{"compound": "RbNa2H3", "space_group": "Immm", "method": "hybrid DFT (HSE06)", "E_form [eV/atom]": -0.20}
{"compound": "Hg₅SeTe₄", "space_group": "Cm", "method": "Stillinger-Weber (force field)", "remark": "without LO-TO splitting", "highest Γ-point phonon frequency [1/cm]": 202}
{"compound": "CoMn₂O₆", "space_group": "C2/m", "method": "HSE12s", "remark": "not the ground state", "computed band-gap energy [eV]": 2.55}
{"compound": "V₆MgP₄", "space_group": "P-6m2", "method": "DFT (PBEsol)", "density of states within about 0.4 eV of the Fermi energy [states/eV per atom]": 0.813}
{"compound": "In₄CuY₅", "space_group": "P4/mmm", "method": "DFT (PBEsol)", "density of states within about 0.2 eV of the Fermi energy [states/eV per atom]": 0.719, "shear modulus (VRH average) [GPa]": 33.04, "E_VRH [GPa]": 85.02, "stiffness matrix element C11 [GPa]": 94.29, "stiffness matrix element C12 [GPa]": 44.98, "stiffness matrix element C13 [GPa]": 57.77}
{"compound": "Ir5Rh2Co7", "space_group": "P3m1", "method": "PBEsol+DMFT", "largest persistent d-electron local moment in the paramagnet [Bohr magnetons]": 1.046, "instantaneous d-shell moment (maximum over sites) [Bohr magnetons]": 1.736}
{"compound": "BaCs₂I₄", "space_group": "C2/m", "system": "(0 0 1) slab, 9.3 Å thick layer", "method": "hybrid DFT (HSE06)", "ionization potential [eV]": 6.10}
{"compound": "AlMo₂Ti", "space_group": "F-43m", "system": "(1 1 0) slab, 11.0 Å thick layer", "method": "vdW-DF-cx", "workfunction [eV]": 4.27}